Computed values

non-crystalline In-Zn oxide of metal composition In:Zn = 1:1, O atom (bonded to 3 In and 1 Zn; 3.93 Å from the defect) at interstitial H (charge -1; as H on metal; nearest metals In at 1.8 Å, In at 1.9 Å, Zn at 2.9 Å, Zn at 3.0 Å and Zn at 3.2 Å) / r²SCAN (remark: such values missed their lab check; a learned potential made the glass; usually not the lowest form at this charge) / ¹⁷O quadrupole coupling constant (C_Q): 1.35 MHz / η (EFG): 0.25
adsorbate-free Ru(0001), surface Ru atom (bonded to 9 Ru, and to Hf of the adsorbate; 0.1 Å below the adsorbate-free surface's top heavy atom) beside intact adsorbed Hf(OiPr)4, coverage 0.63 per nm² / r2SCAN+rVV10 / shortest Ru–Ru bond: 2.53 Å / Ru-Ru bond length (max): 2.88 Å / bond length between surface Ru and adsorbate Hf: 2.57 Å
(110)-oriented α-PdCl₂, reaction Pd* + 2 Cl* + 2 NMe3(g) → Pd vacancy + PdCl2(NMe3)2(g) at a top Pd atom (originally bonded to 4 Cl), 1.55 nm² cell / r2SCAN+rVV10 (remark: not checked against measurements) / total reaction energy per atom removed: 1.54 eV
SiH* → H* + Si* on Co/Si-terminated CoSi₂(110) / harmonic transition-state theory on rev-vdW-DF2 (remark: this method missed its lab check on barriers) / decadic logarithm of the forward rate coefficient in s⁻¹ at 200 °C: 7.0 / decadic logarithm of the forward rate coefficient in s⁻¹ at 300 °C: 8.1 / decadic logarithm of the forward rate coefficient in s⁻¹ at 400 °C: 8.9 / log10 kb (s⁻¹ per site, unit coverages) at 300 °C: 11.2
(101)-oriented alpha-cristobalite SiO₂ with 4.9 Q3 Si-OH surface sites per nm², band of the wag of NH2 bonded to Hf and N (mixed with the bend of OH bonded to Hf and Si; one mode per cell) at the reacting site after the step O-HfCl3* + N2H4 → O-HfCl2(NHNH2)* + HCl (earlier: HfCl4 binds at O-H and loses Cl as HCl), 1.6 nm² cell / r2SCAN+rVV10 (remark: not checked against measurements; the product may have lower forms) / out-of-plane IR intensity per cell: 140 km/mol
elementary step *Ti(CH₃) → *Ti(CH₂) + *H on the Si/Ti-terminated (131) facet of TiSi₂ (C54 structure, a < b < c) / RPBE//rev-vdW-DF2 (remark: this method puts whole depositions too far uphill) / ΔEr (each adsorbed species calculated separately): 0.74 eV
the reaction Ru(CH3C(O)CHC(CH2)O)(acac)* → Ru(acac)* + CH3C(O)CHC(CH2)O* on Al/Ru-terminated RuAl(110), acac: acetylacetonate / harmonic transition-state theory on RPBE//rev-vdW-DF2 (remark: DFT didn't follow the whole path) / decadic logarithm of the forward rate coefficient in s⁻¹ at 200 °C: 2.7 / decadic logarithm of the forward rate coefficient in s⁻¹ at 300 °C: 4.7 / decadic logarithm of the forward rate coefficient in s⁻¹ at 400 °C: 6.2 / log10 kb (s⁻¹ per site, unit coverages) at 300 °C: 0.2
CH₃CH₂OH* → CH₃CH₂O* + H* on Rh(111) already carrying 3.0 × 10¹⁴ PF₃/cm², 1.01 nm² cell / optB88-vdW//rev-vdW-DF2 (remark: the same calculation in rev-vdW-DF2 missed its lab check on clean surfaces' barriers) / activation energy (Ea) relative to the adsorbed reactant state: 0.89 eV / transition-state energy relative to the separately adsorbed products: 1.03 eV / ΔETS relative to the clean surface (gas-phase reference for both): -0.13 eV
adsorbate-free Ir(111), band of the antisymmetric Mo-F stretch of F bonded to Mo (the lower in wavenumber of 2 such; one mode per cell) at the reacting site after the step MoF6 → MoF5* + F*, 1.0 nm² cell / GGA-PBEsol (remark: such values missed their lab check in r2SCAN+rVV10; the product may have lower forms) / harmonic vibrational frequency: 640 cm-1
a Si vacancy near the interface of SiO2 on Si(111), 4.7 Å into the Si from interface 2, at a site bonded to 4 Si / HSE (remark: one site in one model) / spin-only total magnetic moment of the supercell, charge state -2: 0.00 Bohr magnetons / closest Si–Si distance across the vacancy at charge -2: 2.57 Å
non-crystalline In-Ga oxide of metal composition In:Ga = 1:2, O atom (bonded to 2 In and 1 Ga; 3.06 Å from the defect) at an O vacancy (charge 0; the missing O was bonded to 3 Ga; nearest metals Ga at 1.6 Å, Ga at 1.7 Å, Ga at 2.3 Å, Ga at 2.9 Å and Ga at 3.1 Å) / r²SCAN (remark: such values missed their lab check; a learned potential made the glass) / ¹⁷O quadrupole coupling constant (C_Q): 2.97 MHz / η (EFG): 0.88
hydroxylated bixbyite Y2O3(111), with 3.1 bridging OH per nm², C atom (in C2H5S; bonded to 2 H, C and S) of reacted EtSH (split into C2H5S (on Y) and H (on O)), coverage 0.52 per nm² / PBEsol ΔSCF on r2SCAN+rVV10 geometries (remark: its lab check passed, but had no case like this; other products may be lower) / C 1s core-level binding energy (CLBE, from the surface's pre-adsorption vacuum level, aligned to one measured peak): 289.31 eV
amorphous-phase CaMgSi₂O₆, reaction Mg-O + NH3 → Mg-NH2 + H-O of one molecule with one Mg-O bond, at one 1.96 Å bond picked as typical, with the attacked Mg bonded to 4 O, and the leaving O to 1 Si, 1 Mg and 1 Ca at angles of 104° and 127° to the bond / transition-state theory on r2SCAN+rVV10 (remark: not checked against measurements; a learned potential made the glass; other bonds change too; the search is unsure in glasses with a metal; the attacked bond doesn't fully break; no tunnelling or back reaction) / log₁₀ k_eff (effective rate per bond in s⁻¹, equilibrium with 1 bar gas, 400 °C): -8.2 / log₁₀ k_eff (effective rate per bond in s⁻¹, equilibrium with 1 bar gas, 900 °C): -2.5
a-InGaZnO (In:Ga:Zn = 1:3:6), O atom (of those within 4 Å) whose 1s level changes most at an O vacancy (charge 0) / HSE06 ΔSCF on r2SCAN geometries (remark: not checked against measurements; a learned potential made the glass; some sites may ionize in a larger cell; some sites include a lasting rearrangement of the glass) / O 1s core-level shift (CLS) from the mean O 1s binding energy of the defect-free film, averaged over the 9 sites with 1 Ga and 3 Zn nearest neighbours: 0.06 eV / mean O 1s binding energy of the 5 sites bound to 1 In, 1 Ga and 2 Zn minus that of all O atoms in the defect-free film: 0.12 eV / O 1s core-level shift (CLS) from the mean O 1s binding energy of the defect-free film, averaged over the 3 sites with 1 In and 3 Zn nearest neighbours: -0.29 eV
gaseous AlMe(dmae), name: (2-dimethylaminoethoxo)(methyl)aluminium / binary-encounter-Bethe (BEB) theory on Hartree-Fock orbitals with an ωB97M-V threshold (remark: this method missed its lab check) / peak total electron-impact ionisation cross-section: 19.7 Å²
dissociation of adsorbed CH₃CHC to adsorbed CH₂CHC and H on Sc/Si-terminated ScSi(010) (unit cell with c < a < b) / RPBE//rev-vdW-DF2 (remark: not checked against measurements) / ΔEr (each adsorbed species calculated separately): 0.02 eV
α-Ge, As_Ge-V_Ge pair, at the measured lattice, charge -2, spin 1/2, about Cs symmetry, nucleus: Ge with 4 Ge at 2.46 to 2.53 Å, 2.53 Å from the atom with the most spin, mean of 2 alike / r2SCAN on HSE06 geometries (remark: probably depends on the cell's size; sensitive to the k-mesh) / ∫(ρ↑ − ρ↓) dV over the atom's Voronoi cell: 0.063 electrons
c-Si, Tc_Si, net spin 1 μB at charge 0 and 0 μB at charge -1 / DD-r2SCAN / trap level Et − Ev (0/-): 0.44 eV / trap depth Ec − Et (0/-): 0.71 eV; vs experimental value: Si (Fd-3m): defect level below the conduction band 0.07 eV (for Tc, acceptor)
gas-phase reaction Hf(MeCp)2(CH3)2 + cyclo[OSiH2OSiH2] → Hf(OSiH2OSiH2(cyclo[C(CH3)CHCHCHCH]))(MeCp)(CH3)2, second reactant: a molecular model of a siloxane ring of two Si; surface modeled: silica / PBE0-D3(BJ)//ωB97X-D3(BJ) (remark: not checked against measurements; part of the path wasn't followed, so the barrier may be higher) / Δ‡H at 298 K (singlet PES, referenced to separated reactants): 72.7 kJ/mol
the reaction CH2CNHCH* → CH2CNHC* + H* on Ni(111) / rev-vdW-DF2 (remark: this method missed its lab check) / activation energy (Ea) relative to the adsorbed reactant state: 0.77 eV
orthorhombic Hf₀.₅Zr₀.₅O₂(100) slab supported on non-crystalline SiO₂, O atom (bonded to 3 Si at 1.80 to 1.86 Å; 4.7 Å from the defect's centre; 4.7 Å into the amorphous SiO2 from the other interface) at an O vacancy (charge +2; 4.6 Å into the amorphous SiO2 from the interface) in a stack / HSE06 ΔSCF (remark: atoms' shifts narrowly missed their lab check; one small model of the interface; the alloy is an ordered stand-in; atoms move off their sites; includes this model's interface dipole; not converged with the cell's size) / O 1s core-level binding-energy shift relative to the mean line inside the defect-free orthorhombic Hf₀.₅Zr₀.₅O₂: 4.43 eV
H_i in a-In-Si-O (In:Si = 5:1), 155-atom sample no. 6, Fermi level at the conduction band minimum, against ½H2 / HISS (remark: a learned potential made the glass; not checked against measurements; includes a lasting rearrangement of the glass) / energy of formation at the most favourable site as a hydroxyl group with two neighbouring trapped electrons (charge -1): -0.78 eV
tetragonal polymorph of Hf₀.₇₅Zr₀.₂₅O₂ (P42/nmc) with germanium replacing 3.12% of the host cations, stress-free, one quasi-random Hf23Zr8GeO64 cell / r2SCAN+rVV10 / cell volume per cation: 33.06 Å^3
amorphous La2Si2O7, reaction Si-O + H2 → Si-H + H-O of one molecule with one Si-O bond, at one 1.64 Å bond picked for a low product, with the attacked Si bonded to 4 O, and the leaving O to 1 Si and 2 La at angles of 96° and 108° to the bond / PBE0-D3(BJ) on r2SCAN+rVV10 geometries (remark: barely checked against measurements; a learned potential made the glass; other bonds change too; probably about 0.2 eV too low, to judge by coupled cluster on molecules; the search is unsure in glasses with a metal; the highest of 3 saddles; includes the molecule's move from another atom, where it may react more easily; a higher saddle may lie on the way) / barrier to reaction from the molecule's energetically most favourable state beside the bond: 1.26 eV